Computed values

formula; space group; method; electron effective mass [m_e]
Cu₂TiS₃; P2₁/m, No. 11; r2SCAN+rVV10; 1.10
Sr₂Mg₂GeSi; P6̄m2, No. 187; r²SCAN; 0.22
Sr₂PaNpO₈; P2/m, No. 10; r²SCAN; 6.40
S₅I₂O₁₈; C2/c, No. 15; r2SCAN+rVV10; 2.20
CsSmSiS4; P212121; r2SCAN+rVV10; 1.70
Na₂MnI₂Cl₂; C2/m, No. 12; r2SCAN+U+rVV10; 3.00
C11H11N3O; P21; r2SCAN+rVV10; 14.00
TlInSiS₄; Pnma, No. 62; r2SCAN+rVV10; 0.94
Ca₄SbPO; I4mm, No. 107; r²SCAN; 0.31
C12H12N8NiO; P-1; r2SCAN+rVV10; 30.00
K₂CrCl₅·H₂O; Pnma, No. 62; r2SCAN+U; 6.10
Rb₄OsO₄; C2/m, No. 12; r²SCAN; 12.00